First-principles data

crystal  system  method  remark  result
adsorbate-free Ru(0001) surface  ordered monolayer of the thiol C6H5F9S (R-SH → RS* + ½ H2, R = 1H,1H,2H,2H-perfluorohexyl), 2.65 molecules per nm², 1 per cell  optB88-vdW on rev-vdW-DF2 geometries  not checked against measurements  grafting energy per molecule from the vapour onto the ungrafted surface (favourable when negative) -2.78 eV
adsorbate-free Ta(110) surface  ordered monolayer of the sulfonic acid C10H5F17O3S (R-SO3H → RSO3* + ½ H2, R = 1H,1H,2H,2H-perfluorodecyl), 3.26 molecules per nm², 1 per cell  r²SCAN+rVV10 on rev-vdW-DF2 geometries  not checked against measurements  grafting energy per molecule from the vapour onto the ungrafted surface (favourable when negative) -3.66 eV; surface work function prior to functionalisation 5.00 eV
adsorbate-free Cu(110) surface  ordered monolayer of the amine C4H11N (R-NH2 → RNH2*, R = butyl), 5.58 molecules per nm², 1 per cell  BEEF-vdW on rev-vdW-DF2 geometries  not checked against measurements; a thicker slab binds a little more weakly  grafting energy per molecule from the vapour onto the ungrafted surface (favourable when negative) -0.64 eV
adsorbate-free Pt(111) surface  ordered monolayer of the amine C10H6F17N (R-NH2 → RNH2*, R = 1H,1H,2H,2H-perfluorodecyl), 3 molecules per nm², 1 per cell  r²SCAN+rVV10 on rev-vdW-DF2 geometries  not checked against measurements  grafting energy per molecule from the vapour onto the ungrafted surface (favourable when negative) -2.29 eV; surface work function prior to functionalisation 5.84 eV
bare (110) surface of RuAl  ordered monolayer of the alkyne C6H10 (R-C≡CH → RCC* + ½ H2, R = butyl), 3.99 molecules per nm², 1 per cell  BEEF-vdW on rev-vdW-DF2 geometries  not checked against measurements; r2SCAN+rVV10's magnetism here may be an artefact  grafting energy per molecule from the vapour onto the ungrafted surface (favourable when negative) -2.02 eV; surface work function prior to functionalisation 4.91 eV
bare (110) surface of RuO2  ordered monolayer of the alcohol C4H10O (R-OH → RO* + H*, R = butyl, H* on a surface anion), 2.55 molecules per nm², 1 per cell  r²SCAN+rVV10 on rev-vdW-DF2 geometries  not checked against measurements; r2SCAN+rVV10's magnetism here may be an artefact; without spin, though the layer may be magnetic  grafting energy per molecule from the vapour onto the ungrafted surface (favourable when negative) -2.38 eV
adsorbate-free Rh(111) surface  ordered monolayer of the carboxylic acid C8H8O2 (R-COOH → RCOO* + ½ H2, R = benzyl), 3.22 molecules per nm², 1 per cell  optB88-vdW on rev-vdW-DF2 geometries  not checked against measurements  grafting energy per molecule from the vapour onto the ungrafted surface (favourable when negative) -1.59 eV
clean alpha-Al2O3 (0001)  ordered monolayer of the phosphonic acid C11H26NO3P (R-PO(OH)2 → RPO3H* + H*, R = 11-aminoundecyl, H* on a surface anion), 3.41 molecules per nm², 2 per cell  rev-vdW-DF2  not checked against measurements; protons moved, so the layer isn't quite the equation's product; includes a rearrangement of the surface  grafting energy per molecule from the vapour onto the ungrafted surface (favourable when negative) -4.44 eV; monolayer formation energy per unit area from the uncoated surface and the gas (negative if favourable) -15.1 eV/nm²
bare AlN(10-10)  ordered monolayer of C6H6O (R-OH → RO* + H*, R = phenyl, H* on a surface anion), 3.24 molecules per nm², 1 per cell  BEEF-vdW on rev-vdW-DF2 geometries  not checked against measurements  grafting energy per molecule from the vapour onto the ungrafted surface (favourable when negative) -3.53 eV
(110)-oriented silicon passivated with one hydrogen atom on each topmost atom  ordered monolayer of the alkyne C6H10 (Si-H* + R-C≡CH → Si-CH=CHR*, R = butyl), 4.79 molecules per nm², 2 per cell  r²SCAN+rVV10 on rev-vdW-DF2 geometries  not checked against measurements  grafting energy per molecule from the vapour onto the ungrafted surface (favourable when negative) -2.33 eV
pristine (110) surface of rutile GeO2  ordered monolayer of the amine C8H19N (R-NH2 → RNH2*, R = octyl), 3.74 molecules per nm², 2 per cell  r²SCAN+rVV10 on rev-vdW-DF2 geometries  not checked against measurements; sensitive to the slab's thickness  grafting energy per molecule from the vapour onto the ungrafted surface (favourable when negative) -2.32 eV
bare WC(0001), ending in W  ordered monolayer of the carboxylic acid C19H38O2 (R-COOH → RCOO* + ½ H2, R = octadecyl), 5.47 molecules per nm², 2 per cell  rev-vdW-DF2  not checked against measurements; a carboxylate has bent over, and binds through its carbon too  grafting energy per molecule from the vapour onto the ungrafted surface (favourable when negative) -3.54 eV; monolayer formation energy per unit area from the uncoated surface and the gas (negative if favourable) -19.3 eV/nm²
wurtzite ZnO, clean (10-10) surface  ordered monolayer of the alcohol C8H18O (R-OH → RO* + H*, R = octyl, H* on a surface anion), 2.98 molecules per nm², 1 per cell  BEEF-vdW on rev-vdW-DF2 geometries  not checked against measurements  grafting energy per molecule from the vapour onto the ungrafted surface (favourable when negative) -1.58 eV
bare Al(111)  ordered monolayer of the thiol C12H23F3S (R-SH → RS* + ½ H2, R = 12,12,12-trifluorododecyl), 4.15 molecules per nm², 2 per cell  r²SCAN+rVV10 on rev-vdW-DF2 geometries  not checked against measurements; a thicker slab binds a little more weakly  grafting energy per molecule from the vapour onto the ungrafted surface (favourable when negative) -2.13 eV
adsorbate-free Re(0001) surface  ordered monolayer of the phosphonic acid C12H27O3P (R-PO(OH)2 → RPO3H* + ½ H2, R = dodecyl), 4.36 molecules per nm², 2 per cell  r²SCAN+rVV10 on rev-vdW-DF2 geometries  not checked against measurements  grafting energy per molecule from the vapour onto the ungrafted surface (favourable when negative) -3.52 eV; surface work function prior to functionalisation 5.17 eV
bare (110) surface of NiAl  ordered monolayer of the phosphonic acid C6H7O3P (R-PO(OH)2 → RPO3H* + ½ H2, R = phenyl), 3.46 molecules per nm², 2 per cell  rev-vdW-DF2  not checked against measurements  grafting energy per molecule from the vapour onto the ungrafted surface (favourable when negative) -2.57 eV; monolayer formation energy per unit area from the uncoated surface and the gas (negative if favourable) -8.9 eV/nm²; surface work function prior to functionalisation 4.91 eV
pristine (110) surface of rutile TiO2  ordered monolayer of the thiol C6H5F9S (R-SH → RS* + H*, R = 1H,1H,2H,2H-perfluorohexyl, H* on a surface anion), 3.49 molecules per nm², 2 per cell  rev-vdW-DF2  not checked against measurements; sensitive to the slab's thickness; protons moved, so the layer isn't quite the equation's product  grafting energy per molecule from the vapour onto the ungrafted surface (favourable when negative) -1.31 eV; monolayer formation energy per unit area from the uncoated surface and the gas (negative if favourable) -4.6 eV/nm²
H-passivated diamond(111) surface, with every outermost C atom capped by one H  ordered monolayer of the alkyne C10H18 (C-H* + R-C≡CH → C-CH=CHR*, R = octyl), 4.56 molecules per nm², 1 per cell  BEEF-vdW on rev-vdW-DF2 geometries  not checked against measurements  grafting energy per molecule from the vapour onto the ungrafted surface (favourable when negative) -1.42 eV
bare (100) surface of ZrN  ordered monolayer of the amine C8H19N (R-NH2 → RNH2*, R = octyl), 4.77 molecules per nm², 1 per cell  BEEF-vdW on rev-vdW-DF2 geometries  not checked against measurements  grafting energy per molecule from the vapour onto the ungrafted surface (favourable when negative) -1.21 eV; surface work function prior to functionalisation 2.71 eV
bare Au(111)  ordered monolayer of the amine C4H11N (R-NH2 → RNH2*, R = butyl), 5.49 molecules per nm², 2 per cell  optB88-vdW on rev-vdW-DF2 geometries  not checked against measurements; without the herringbone reconstruction; not every molecule is bonded to the surface  grafting energy per molecule from the vapour onto the ungrafted surface (favourable when negative) -1.04 eV
bare CoSi2(111), ending in a Si-Co-Si trilayer  ordered monolayer of the phosphonic acid C8H19O3P (R-PO(OH)2 → RPO3H* + ½ H2, R = octyl), 3.28 molecules per nm², 2 per cell  r²SCAN+rVV10 on rev-vdW-DF2 geometries  not checked against measurements; includes a rearrangement of the surface  grafting energy per molecule from the vapour onto the ungrafted surface (favourable when negative) -2.88 eV
pristine m-ZrO2(-111)  ordered monolayer of the thiol C11H24OS (R-SH → RS* + H*, R = 11-hydroxyundecyl, H* on a surface anion), 4.51 molecules per nm², 2 per cell  rev-vdW-DF2  not checked against measurements; protons moved, so the layer isn't quite the equation's product  grafting energy per molecule from the vapour onto the ungrafted surface (favourable when negative) -2.07 eV; monolayer formation energy per unit area from the uncoated surface and the gas (negative if favourable) -9.3 eV/nm²